| Formula | Symmetry | System | Theory | Remark | Result | expt. |
|---|---|---|---|---|---|---|
| chalcopyrite CdSiAs2 | - | - | G0W0 with spin-orbit coupling | - | calculated band-gap energy 1.45 eV | band gap = 1.6 eV (chalcopyrite, 298 K) |
| Hf6In2N(211) | Fm-3m | - | DFT (r2SCAN) | - | work function Φ 3.82 eV | - |
| BaY2S4 | Pnma | - | DFT (r2SCAN) | - | lattice thermal conductivity along the most conductive direction at 300 K (r2SCAN) 4.77 W/m·K | - |
| alpha-CuAlCl4 | - | - | at 0 K, r2SCAN+rVV10 | - | maximum r_ij^S 1.32 pm/V; largest n³r at constant strain 6.9 pm/V; clamped n³r/ε in the optimal direction (ε parallel to the applied field) 1.524 pm/V | - |
| 1T-NbTe2 | P-3m1 | - | Meep, on r2SCAN+rVV10 | - | extinction ratio of the wire-grid polariser at a wavelength of 365 nm 26.6 dB; optical transmission through the wire-grid polarizer (WGP) at 365 nm 66 % | - |
| KAlO2 | Fd-3m | - | GW (G₀W₀@r2SCAN) | - | calculated band-gap energy 6.06 eV | - |
| Ga2TiO5 | Cmcm | - | r2SCAN, harmonic | - | lowest Γ-point optical phonon frequency (r2SCAN, negative if imaginary) 85 cm^-1; largest vibrational wavenumber at the Brillouin-zone centre (r2SCAN, LO shift omitted) 841 cm^-1; r2SCAN minimum phonon frequency ω_min over cell-doubling modes (< 0 if imaginary) -22 cm^-1; r2SCAN most negative phonon frequency (0 if no imaginary modes) -22 cm^-1; highest phonon frequency calculated with r2SCAN 871 cm^-1 | - |
| ordered Mg2Ge0.5Si0.5 | R-3m | temperature: 300, bands: hse06, carriers: electrons, doping: 19 | perturbation theory (r2SCAN) | - | high-frequency dielectric constant used as input to AMSET 12.8 | - |
| WSi | P4/nmm | - | DFT (r2SCAN) | - | modulus of rigidity 181 GPa; elastic modulus (E) 440 GPa | - |
| Sc4Bi3Te | Cmmm | - | r2SCAN+rVV10 | - | atomic volume 26.4 Å3/atom | - |
| thiospinel Ni2CoS4 | - | - | DFT (r2SCAN) | - | rms group velocity of electrons at the Fermi energy 3.27 10⁵ m/s; plasma frequency ω_p along a 2.69 eV; plasma energy along the b direction 2.69 eV; c-axis plasma frequency 2.69 eV | - |
| Li2SrAl2Sn2 | R-3m | (10-14) surface | DFT (r2SCAN) | - | work function Φ 3.17 eV | - |
| orthorhombic BaGe2 | - | temperature: 600, bands: hse06, carriers: holes, doping: 19 | perturbation theory (r2SCAN) | - | high-frequency dielectric constant used as input to AMSET 12.0 | - |
| Ti5MoZn4 | P4/mmm | - | DFT (r2SCAN) | - | magnetic moment 0.00 μ_B/atom | - |
| Sc2CuSi3 | P6/mmm | - | DFT (r2SCAN) | - | atomic volume 16.5 Å3/atom | - |
| MoRu3(10-10) | P63/mmc | - | DFT (r2SCAN) | - | work function Φ 4.73 eV | - |
| ZrMo7 | P4/mmm | - | DFT (r2SCAN) | - | clean-limit coherence length (r2SCAN) 5312 nm; London magnetic penetration depth of the defect-free crystal from r2SCAN 34 nm; λ⟨ω²⟩ (r2SCAN) 200 meV²; ω_log (r2SCAN) 22.1 meV | - |
| Ag2MnSiS4 | I-4 | - | r2SCAN, with HSE06's ε∞ | - | total (electronic + ionic) dielectric constant 7.9 | - |
| YPtAs(10-14) | P63/mmc | - | r2SCAN+rVV10 | - | surface energy γ 1.33 J m⁻² | - |
| Y4C2F(011) | Imma | - | DFT (r2SCAN) | - | work function Φ 3.77 eV | - |
| BiScS3(11-20) | R3c | - | r2SCAN+rVV10 | - | surface energy γ 0.76 J m⁻² | - |
| Ba3Mo2O7 | I4/mmm | - | r2SCAN+U | the magnetic order is undecided | magnetic moment 0.00 μ_B/atom | - |
| Hf8Ni4N(001) | Imma | non-spin-polarized | DFT (r2SCAN) | - | surface energy γ 2.27 J m⁻² | - |
| Cu2Mg3O5 | C2/m | - | r2SCAN+U | - | enthalpy of formation -1.85 eV atom⁻¹ | - |